DFT results

alpha-quartz beryllium fluoride (under +2.25% shear between [11-20] and [0001]) was studied in DFT-PBE, where its lowest zone-centre optic mode frequency (negative when imaginary) equals 74.30 cm⁻¹, its mean high-frequency relative permittivity equals 1.774 and its n_avg (long-wavelength limit, mean over directions) equals 1.332. When unstrained BeF2 (amorphous, glass) is measured, the refractive index is 1.27 (at 589 nm).

Within DFT-PBE, Cd2ZnSSe2 [I-4m2] is found to have a lowest zone-centre optic mode frequency (negative when imaginary) of 48.93 cm⁻¹.

Within DFT-PBEsol, CdBe5Se6 (cadmium beryllium selenide) [P3m1] is found to have a lowest zone-centre optic mode frequency (negative when imaginary) of 33.41 cm⁻¹, a mean high-frequency relative permittivity of 6.479 and a n_avg (long-wavelength limit, mean over directions) of 2.545.

zinc blende SiGe [F-43m] ((001)-plane biaxial strain: -2.25%) was studied in DFT-PBEsol, where its lowest zone-centre optic mode frequency (negative when imaginary) equals 419.2 cm⁻¹.

Ge6SeTe5 [Cm] was studied in PET-OMat-S (machine-learned potential), where its lowest zone-centre optic mode frequency (negative when imaginary) equals 34.02 cm⁻¹.

Within PET-OMat-S (machine-learned potential), MnFe2Ni9 intermetallic [Cmmm] is found to have a lowest zone-centre optic mode frequency (negative when imaginary) of 106.1 cm⁻¹.

Within DFT-PBEsol, InBPAs [Pmm2] is found to have a lowest zone-centre optic mode frequency (negative when imaginary) of 73.17 cm⁻¹.

Within PET-OMAD-S+D3(BJ) (machine-learned potential), low quartz (silica) ((0001)-plane biaxial strain: -1%) is found to have a lowest zone-centre optic mode frequency (negative when imaginary) of 132.0 cm⁻¹.

Within MACE-MPA-0 (machine-learned potential), NiBi2 [P31m] is found to have a lowest zone-centre optic mode frequency (negative when imaginary) of 41.03 cm⁻¹.

Within DFT-PBE, cubic Laves phase LuAl2 is found to have a lowest zone-centre optic mode frequency (negative when imaginary) of 109.3 cm⁻¹.

Within SevenNet-l3i5 (machine-learned potential), Hf2VTiO8 (hafnium vanadium titanium oxide) [Pmm2] is found to have a lowest zone-centre optic mode frequency (negative when imaginary) of -144.1 cm⁻¹.

Ti2NBr [P-6m2] ((0001)-plane biaxial strain: +2%) was studied in PET-OMat-S (machine-learned potential), where its lowest zone-centre optic mode frequency (negative when imaginary) equals 161.0 cm⁻¹.